With rev-vdW-DF2, we obtain for the band of the rock of CH3 bonded to Si (the higher in wavenumber of 2 such; 2 modes per cell) at the reacting site after the step O-H* + SiMe3(NEt2) → O-SiMe2(NEt2)* + CH4 on α-cristobalite SiO2(101) slab bearing 4.9 single silanols (≡Si-OH) per square nanometer of surface (1.6 nm² cell) (remark: not checked against measurements; the product may have lower forms) an infrared intensity (per cell, field normal to the surface) of 25 km/mol.